DFT results

Formula, Case, Method, Remark, ΔE(free molecule + empty glass → pre-reaction complex) [eV]
P-doped amorphous SiO2 (PSG) with eight Si atoms for every P atom (simulation cell Si32P4O74), "reaction P-O + CH3OH → P-OCH3 + H-O of one molecule with one P-O bond, a single 1.59 Å bond, picked for its low product energy, between the attacked P (bound to 4 O) and the leaving O (bound to 2 P, bond angle 132°)", r²SCAN on r²SCAN+rVV10 geometries, not checked against measurements; the glass is a bond-switching model, 0.24
glassy La2Si2O7, "reaction La-O + H2 → La-H + H-O of one molecule with one La-O bond, single site chosen for a low-energy TS and product: bond length 2.36 Å, La under attack bound to 7 O, departing O bound to 3 La with angles of 109° and 110° to that bond", PBE0-D3(BJ) on r²SCAN+rVV10 geometries, not checked against measurements; a learned potential made the glass; the search is unsure in glasses with a metal, -0.02
glassy GeSe, "reaction Ge-Ge + HCl → Ge-Cl + H-Ge of one molecule with one Ge-Ge bond, for one 2.47 Å bond taken as typical, between an attacked Ge with 2 Se and 2 Ge nearest neighbours and a leaving Ge with 2 Se and 2 Ge at 91°, 102° and 151° to the bond", r²SCAN on r²SCAN+rVV10 geometries, not checked against measurements; a learned potential made the glass, -0.09
amorphous Si40O40N18C10H14 cell representing SiOCN with 11 at.% H, "reaction Si-O + CH3OH → Si-OCH3 + H-O of one molecule with one Si-O bond, at one 1.68 Å bond picked for a low product, with the attacked Si bonded to 2 O, 1 N and 1 C, and the leaving O to 2 Si at an angle of 153° to the bond", r²SCAN on r²SCAN+rVV10 geometries, not checked against measurements; the glass is a bond-switching model, -0.40
silicon-rich hydrogenated amorphous silicon nitride (SiN:H) with 13% H (modelled as Si52N56H16), "reaction Si-Si + H2 → Si-H + H-Si of one molecule with one Si-Si bond, at one 2.43 Å bond picked as typical, with the attacked Si bonded to 1 H, 2 N and 1 Si, and the leaving Si to 3 N and 1 Si at angles of 91°, 98° and 145° to the bond", rev-vdW-DF2 on r²SCAN+rVV10 geometries, not checked against measurements; the glass is a bond-switching model, -0.06
amorphous sp² network of BN, "reaction B-N + HBr → B-Br + H-N of one molecule with one B-N bond, for one representative 1.44 Å B–N bond, attacked B coordinated by 3 N, leaving N by 3 B, at 110° and 119° to the breaking bond", PBE0-D3(BJ) on r²SCAN+rVV10 geometries, not checked against measurements; the glass is a bond-switching model, 0.37
amorphous GeS2, "reaction Ge-S + H2S → Ge-SH + H-S of one molecule with one Ge-S bond, at one 2.14 Å bond picked for a low transition state, with the attacked Ge bonded to 3 S, and the leaving S to 2 Ge at an angle of 100° to the bond", r²SCAN on r²SCAN+rVV10 geometries, not checked against measurements; a learned potential made the glass, -0.81
amorphous SiO2 of low density, "reaction Si-O + NH3 → Si-NH2 + H-O of one molecule with one Si-O bond, at one 1.63 Å bond picked as typical, with the attacked Si bonded to 4 O, and the leaving O to 2 Si at an angle of 136° to the bond", r²SCAN+rVV10, not checked against measurements; the glass is a bond-switching model, -0.06
amorphous silicon oxycarbide with 9% C and no H (modelled as Si42C10O64), "reaction Si-C + H2S → Si-SH + H-C of one molecule with one Si-C bond, at one 1.88 Å bond picked as typical, with the attacked Si bonded to 2 O and 2 C, and the leaving C to 4 Si at angles of 87°, 109° and 139° to the bond", r²SCAN+rVV10, not checked against measurements; the glass is a bond-switching model, -0.46
glassy As2Se3, "reaction Se-Se + H2 → Se-H + H-Se of one molecule with one Se-Se bond, typical single bond, r = 2.36 Å, attacked Se (1 Se, 1 As), leaving Se (1 Se, 1 As, 108° to the bond)", PBE0-D3(BJ) on r²SCAN+rVV10 geometries, not checked against measurements; a learned potential made the glass, 0.38
glassy LaAlO3, "reaction La-O + H2 → La-H + H-O of one molecule with one La-O bond, one typical site with d(La–O) = 2.64 Å, CN(attacked La) = 7 O, CN(leaving O) = 2 Al + 1 La, angles at O = 92° and 113° to this bond", rev-vdW-DF2 on r²SCAN+rVV10 geometries, not checked against measurements; a learned potential made the glass; other bonds change too; the search is unsure in glasses with a metal, 0.18
BPSG oxide with atomic ratios B/Si = 3/14 and P/Si = 2/14 (simulation cell Si28B6P4O75), "reaction P-O + CH3OH → P-OCH3 + H-O of one molecule with one P-O bond, single site chosen for a low-energy product: bond length 1.57 Å, P under attack bound to 4 O, departing O bound to 1 P and 1 Si with a bond angle of 151°", r²SCAN on r²SCAN+rVV10 geometries, not checked against measurements; the glass is a bond-switching model, -0.28
amorphous Si28B24N54C8H10 cell representing SiBCN with 8 at.% H, "reaction Si-N + CH3OH → Si-OCH3 + H-N of one molecule with one Si-N bond, for one representative 1.79 Å Si–N bond, attacked Si coordinated by 4 N, leaving N by 3 Si, at 114° and 132° to the breaking bond", r²SCAN+rVV10, not checked against measurements; the glass is a bond-switching model; this glass's gap and easiest reactions may be those of defects, -0.72
glassy Hf2Si2O5N2, "reaction Si-O + HCl → Si-Cl + H-O of one molecule with one Si-O bond, at one 1.6 Å bond picked for a low transition state and for a low product, with the attacked Si bonded to 3 O and 1 N, and the leaving O to 1 Si and 1 Hf at an angle of 137° to the bond", rev-vdW-DF2 on r²SCAN+rVV10 geometries, not checked against measurements; a learned potential made the glass; the search is unsure in glasses with a metal, 0.28
p-OSG (SiCOH) with 2 CH3 per 3 Si (cell composition Si27C18O45H54), "reaction Si-O + CH3OH → Si-OCH3 + H-O of one molecule with one Si-O bond, site selected as typical, Si–O distance 1.62 Å, first shell of 3 O and 1 C for the attacked Si and 2 Si for the leaving O, Si–O–Si = 139°", PBE0-D3(BJ) on r²SCAN+rVV10 geometries, not checked against measurements; the glass is a bond-switching model, -0.41
glassy Si2N2O, "reaction Si-O + H2S → Si-SH + H-O of one molecule with one Si-O bond, scissile bond of 1.63 Å chosen to give a low-energy transition structure, attacked Si center bearing 3 O and 1 N, departing O 2-fold coordinated by Si with a bond angle of 122°", PBE0-D3(BJ) on r²SCAN+rVV10 geometries, not checked against measurements; a learned potential made the glass, -0.10
amorphous InGaZnO4, "reaction In-O + NH3 → In-NH2 + H-O of one molecule with one In-O bond, at one 2.13 Å bond picked as typical, with the attacked In bonded to 5 O, and the leaving O to 1 Ga, 2 Zn and 1 In at angles of 110°, 114° and 116° to the bond", rev-vdW-DF2 on r²SCAN+rVV10 geometries, not checked against measurements; a learned potential made the glass; other bonds change too; the search is unsure in glasses with a metal, -0.03
amorphous SiO2 with one OH group to six Si (modelled as Si36O75H6), "reaction Si-OH + CH3OH → Si-OCH3 + H2O of one molecule with one Si-OH bond, at one 1.61 Å bond picked as typical, with the attacked Si bonded to 4 O, and the leaving O to 1 H and 1 Si at an angle of 123° to the bond", PBE0-D3(BJ) on r²SCAN+rVV10 geometries, not checked against measurements; the glass is a bond-switching model; other bonds change too, -0.63
amorphous GeO2, "reaction Ge-O + NH3 → Ge-NH2 + H-O of one molecule with one Ge-O bond, at one 1.77 Å bond picked as typical, with the attacked Ge bonded to 4 O, and the leaving O to 2 Ge at an angle of 113° to the bond", r²SCAN on r²SCAN+rVV10 geometries, not checked against measurements; a learned potential made the glass; other bonds change too, -0.97
amorphous MgSiO3, "reaction Mg-O + H2 → Mg-H + H-O of one molecule with one Mg-O bond, at one 2.01 Å bond picked for a low transition state, with the attacked Mg bonded to 4 O, and the leaving O to 1 Si and 3 Mg at angles of 88°, 91° and 122° to the bond", rev-vdW-DF2 on r²SCAN+rVV10 geometries, not checked against measurements; a learned potential made the glass; the search is unsure in glasses with a metal; includes a lasting rearrangement of the glass, 0.48
organosilicate glass (SiCOH) with 25% of its bridges as Si-CH2-Si (Si32C16O48H32 model), "reaction Si-C + HBr → Si-Br + H-C of one molecule with one Si-C bond, scission of a representative 1.85 Å bond, with 2 O and 2 C around the attacked silicon and 2 H and 2 Si around the leaving carbon, whose other bonds lie 109°, 109° and 110° from it", r²SCAN+rVV10, not checked against measurements; the glass is a bond-switching model, 0.22
glassy Al3O3N, "reaction Al-N + NH3 → Al-NH2 + H-N of one molecule with one Al-N bond, at a 1.91 Å scissile bond chosen as representative, where the attacked aluminum has 1 O and 3 N ligands and the leaving nitrogen binds 4 Al, its other bonds at 87°, 113° and 114° to this one", r²SCAN+rVV10, not checked against measurements; a learned potential made the glass; other bonds change too; the search is unsure in glasses with a metal, 1.87
Si30B8O72 model of borosilicate glass with four B for every 15 Si, "reaction Si-O + NH3 → Si-NH2 + H-O of one molecule with one Si-O bond, one bond chosen as representative, 1.61 Å long, coordination 4 O at the attacked Si and 2 Si at the leaving O, angle at that O 153°", rev-vdW-DF2 on r²SCAN+rVV10 geometries, not checked against measurements; the glass is a bond-switching model; other bonds change too, -0.67
glassy WO3, "reaction W-O + HF → W-F + H-O of one molecule with one W-O bond, one bond chosen as representative, 1.93 Å long, coordination 6 O at the attacked W and 2 W at the leaving O, angle at that O 109°", r²SCAN on r²SCAN+rVV10 geometries, "not checked against measurements; a learned potential made the glass; its cells are open ones, with large voids; the search is unsure in glasses with a metal", -0.35
glassy Al2SiO5, "reaction Al-O + H2 → Al-H + H-O of one molecule with one Al-O bond, for one representative 1.74 Å Al–O bond, attacked Al coordinated by 4 O, leaving O by 3 Al, at 100° and 129° to the breaking bond", PBE0-D3(BJ) on r²SCAN+rVV10 geometries, not checked against measurements; a learned potential made the glass; the search is unsure in glasses with a metal, 1.00
glassy AlN, "reaction Al-N + H2S → Al-SH + H-N of one molecule with one Al-N bond, one site picked for a low TS, d(Al–N) = 1.84 Å, CN(attacked Al) = 4 N, CN(leaving N) = 4 Al, ∠Al–N–Al = 87°, 119°, 125° to the bond", rev-vdW-DF2 on r²SCAN+rVV10 geometries, not checked against measurements; a learned potential made the glass; other bonds change too; the search is unsure in glasses with a metal, 1.25
low-k organosilicate glass (SiCOH) with a 1:3 CH3:Si ratio (Si30C10O55H30 supercell), "reaction Si-CH3 + H2S → Si-SH + CH4 of one molecule with one Si-CH3 bond, for one 1.84 Å Si–C bond selected for low transition-state energy, attacked Si coordinated by 3 O and 1 C, leaving C by 3 H and 1 Si, at 111°, 111° and 111° to the breaking bond", PBE0-D3(BJ) on r²SCAN+rVV10 geometries, not checked against measurements; the glass is a bond-switching model, -0.41
non-crystalline SiOₓ of composition x = 1.75 (Si40O70 cell), "reaction Si-O + H2 → Si-H + H-O of one molecule with one Si-O bond, for a representative 1.63 Å Si–O bond, attacked Si coordinated by 3 O and 1 Si, leaving O by 2 Si, Si–O–Si angle 144°", rev-vdW-DF2 on r²SCAN+rVV10 geometries, not checked against measurements; the glass is a bond-switching model, -0.15
hydrogenated a-SiCN containing 21 atom % H (Si46N32C26H28 supercell), "reaction Si-H + HBr → Si-Br + H2 of one molecule with one Si-H bond, at one 1.49 Å bond picked for a low transition state, with the attacked Si bonded to H at 1.49, N at 1.81, C at 1.94 and C at 2.13 Å, and the leaving H to 1 Si", r²SCAN+rVV10, not checked against measurements; the glass is a bond-switching model; this glass's gap and easiest reactions may be those of defects, -0.53
hydrogenated a-Si containing 10 atomic percent hydrogen (represented by H12Si108), "reaction Si-Si + H2S → Si-SH + H-Si of one molecule with one Si-Si bond, selected typical bond: 2.36 Å, target Si coordination: 4 Si, leaving Si coordination: 4 Si, angles to the bond at the leaving atom: 88°, 102°, 111°", rev-vdW-DF2 on r²SCAN+rVV10 geometries, not checked against measurements; a learned potential made the glass; other bonds change too; some cells of the glass have a lower form, 2.04
glassy La2O3, "reaction La-O + H2 → La-H + H-O of one molecule with one La-O bond, one typical site: 2.31 Å bond, attacked La with 5 O neighbors, leaving O with 4 La neighbors, angles to the bond 98°, 103° and 124°", r²SCAN+rVV10, not checked against measurements; a learned potential made the glass; other bonds change too; the search is unsure in glasses with a metal, 0.58
glassy ZnSnO3, "reaction Zn-O + H2O → Zn-OH + H-O of one molecule with one Zn-O bond, attack at Zn in 5-fold O coordination, breaking a typical 2.06 Å bond to O, which has 2 Sn and 2 Zn nearest neighbors and bond angles of 104°, 109° and 110° with that bond", r²SCAN+rVV10, not checked against measurements; a learned potential made the glass; other bonds change too; the search is unsure in glasses with a metal; the energy may include a settling of the glass, 0.90